Computed values

| formula | space group | case | theory | longitudinal elastic constant supplied to AMSET [GPa] |
|---|---|---|---|---|
| CdCu$_2$SiTeS$_3$ | Cm | - | strained cells' stresses (r2SCAN) | 109 |
| HgIn2S4 | Fd-3m | - | strained cells' stresses (r2SCAN+rVV10) | 105 |
| NaZnSO$_4$F | C2/c | - | strained cells' stresses (r2SCAN) | 111 |
| WSe$_2$ | R3m | - | strained cells' stresses (r2SCAN+rVV10) | 100 |
| ZnCN2 | I-42d | - | strained cells' stresses (r2SCAN+rVV10) | 112 |
| ZnAlSbTe | R3m | temperature: 600, carriers: electrons, doping: 19 | strained cells' stresses (r2SCAN+rVV10) | 92 |
| CsTe$_4$Se$_2$ | P1 | - | strained cells' stresses (r2SCAN+rVV10) | 23 |
| NbMg$_2$N$_3$ | P2$_1$/c | temperature: 600, bands: hse06, carriers: holes, doping: 19 | strained cells' stresses (r2SCAN) | 346 |